Calculations on NbV$_{2}$N$_{3}$ (P$\bar{6}$) (+1.5% (0001) biaxial strain) with GGA-PBEsol yield a DOS near E$_{F}$ (about ±0.2 eV) of 0.270 states/eV per atom, a ΔE vs. the undeformed cell of 9.147 meV/atom and a mean biaxial stress (tension positive) of 9.972 GPa.